Calculated properties

* monoclinic MgGeBr4 (C2/m): r²SCAN+rVV10 average QTAIM charge of Mg 1.71 e, average QTAIM charge of Ge 1.00 e, average QTAIM charge of Br -0.68 e
* monoclinic C15H19NO4S (P21): r²SCAN+rVV10 average QTAIM charge of C 0.30 e, average QTAIM charge of H 0.08 e, average QTAIM charge of O -1.23 e, average QTAIM charge of N -1.23 e, average QTAIM charge of S 0.01 e
* triclinic CuV6O15 (copper vanadium oxide) (P1): r²SCAN+U average QTAIM charge of Cu 1.20 e, average QTAIM charge of V 2.29 e, average QTAIM charge of O -1.00 e
* orthorhombic CrAsTe (Pca21): r2SCAN meta-GGA average QTAIM charge of Cr 1.02 e, average QTAIM charge of As -0.59 e, average QTAIM charge of Te -0.43 e
* rhombohedral Na3Tl3SnI8 (sodium thallium tin iodide) (R-3m): r²SCAN+rVV10 average QTAIM charge of Na 0.87 e, average QTAIM charge of Tl 0.60 e, average QTAIM charge of Sn 0.98 e, average QTAIM charge of I -0.67 e
* monoclinic K3AuO3 (potassium gold oxide) (P21/c): r2SCAN meta-GGA average QTAIM charge of K 0.82 e, average QTAIM charge of Au 0.94 e, average QTAIM charge of O -1.13 e
* monoclinic Y3NS3 (P21/c): r2SCAN meta-GGA average QTAIM charge of Y 2.03 e, average QTAIM charge of N -1.83 e, average QTAIM charge of S -1.42 e
* monoclinic FeVSe2 (iron vanadium selenide) (P21/c): r²SCAN+rVV10 average QTAIM charge of Fe 0.51 e, average QTAIM charge of V 1.19 e, average QTAIM charge of Se -0.85 e